DFT results

Hf₂ZnAl₃ (#166)
functional: DFT (r2SCAN)
energy of formation: -0.50 eV/atom

Rh2CoNi (C2/m)
functional: SevenNet-l3i5 (machine-learned potential)
energy of formation: 0.11 eV/atom

CaYS₂ (#194)
functional: PET-OMAD-S (machine-learned potential)
energy of formation: -2.12 eV/atom

Pb₃ZnS₃Se (#156)
functional: DFT (r2SCAN)
energy of formation: -0.57 eV/atom

VMoP₂ (#25), m/n superlattice, m = 3, n = 3
functional: DFT-PBEsol
energy of formation: -0.85 eV/atom

Mg₂CdZnSe₄ (#115)
functional: DFT-PBEsol
energy of formation: -0.90 eV/atom

ScPdAs (#216)
functional: PET-OMAD-S (machine-learned potential)
energy of formation: -1.05 eV/atom

SrTiN₂ (#122)
functional: DFT (r2SCAN)
energy of formation: -1.50 eV/atom

AgIn2PSe2 (I-4m2)
functional: WC
energy of formation: -0.31 eV/atom

Al₄AsSb₃ (#115)
functional: DFT (r2SCAN)
energy of formation: -0.32 eV/atom

half-Heusler HfCoBi (#216)
functional: DFT (LDA)
energy of formation: -0.50 eV/atom

Mn₃N (#187)
functional: DFT (LDA)
energy of formation: -0.51 eV/atom
expt.: Mn3N (phase not stated): formation enthalpy -31.2 kcal/mol (298 K)

Na2SeI4 (I4/mmm)
functional: SevenNet-0 (machine-learned potential)
energy of formation: -0.81 eV/atom

WPtRu (P4/nmm)
functional: DFT-PBEsol
energy of formation: -0.08 eV/atom

VFeF₆ (#148)
functional: MS-B86bl
remark: doubtful: it includes the strain energy of another functional's geometry
energy of formation: -2.47 eV/atom

Ca₂IrB (#160)
functional: DFT (LDA)
remark: doubtful: it includes the strain energy of another functional's geometry
energy of formation: -0.42 eV/atom

BaPt₂Au₄ (#139)
functional: SCAN
energy of formation: -0.37 eV/atom

KB₂TaO₆ (#148)
functional: SevenNet-l3i5 (machine-learned potential)
energy of formation: -2.59 eV/atom

Zr2SnPtS8 (P3m1)
functional: rVV10
energy of formation: -1.09 eV/atom

Cu₃Sn₂ (#12)
functional: WC
remark: doubtful: it includes the strain energy of another functional's geometry
energy of formation: 0.16 eV/atom

In₄Al₃P₂Sb₅ (#160)
functional: MACE-MPA-0 (machine-learned potential)
energy of formation: -0.14 eV/atom

cesium metaniobate (#160)
functional: MACE-MPA-0 (machine-learned potential)
energy of formation: -2.41 eV/atom

CdGa2GeO6 (P-3m1)
functional: rVV10
energy of formation: -1.57 eV/atom

Ta10VMo (I4/mmm)
functional: hybrid DFT (HSE06)
energy of formation: -0.03 eV/atom

Hf₄TaNbC₆ (#12)
functional: hybrid DFT (HSE06)
energy of formation: -0.97 eV/atom

BiSeO (#139)
functional: optB88-vdW
energy of formation: -0.87 eV/atom

TaW2VP4 (P-6m2)
functional: PBEsol+SOC
remark: doubtful: it includes the strain energy of another functional's geometry
energy of formation: -0.73 eV/atom

ScCoNi₂B₂ (#66)
functional: MACE-MPA-0 (machine-learned potential)
energy of formation: -0.54 eV/atom

ScIr₂Al₃ (#191)
functional: DFT-PBEsol
energy of formation: -0.75 eV/atom

NbGe2 (Fddd)
functional: DFT (r2SCAN)
energy of formation: -0.29 eV/atom
expt.: NbGe2 (hexagonal, P6222): formation enthalpy -87.1 kJ/mol (298 K, derived from disproportionation temperature and thermodynamic data)

Hf₂CuH₂ (#139)
functional: OFR2
energy of formation: -0.36 eV/atom

Ga₂Al₃P₂N₃ (#160)
functional: hybrid DFT (HSE06)
energy of formation: -0.57 eV/atom